Calculations on a slab model of the monoclinic HfO2 (111) surface (P21/c, free-standing, 5 cation layers) (under -1.5% biaxial strain, clean surfaces) with r2SCAN+rVV10 (remark: not checked against measurements) yield a mean bond length of O bound to 2 cations (at the surface) of 1.99 Å, a mean Bader charge of O bound to 2 cations (at the surface) of -1.26 e, a mean bond length of O bound to 3 cations (at the surface) of 2.13 Å, a mean Bader charge of O bound to 3 cations (at the surface) of -1.33 e, a mean bond length of O bound to 4 cations (at the surface) of 2.19 Å and a mean Bader charge of O bound to 4 cations (at the surface) of -1.34 e.
Calculations on a free-standing (010) film of 6 cation layers cut from monoclinic (P21/c) Hf0.5Zr0.5O2 (Hf and Zr in alternate planes, 1×2 cell, bare) with r2SCAN+rVV10 (remark: not checked against measurements) yield a mean bond length of O bound to 2 cations (at the surface) of 1.98 Å, a mean Bader charge of O bound to 2 cations (at the surface) of -1.24 e, a mean bond length of O bound to 4 cations (at the surface) of 2.23 Å and a mean Bader charge of O bound to 4 cations (at the surface) of -1.37 e.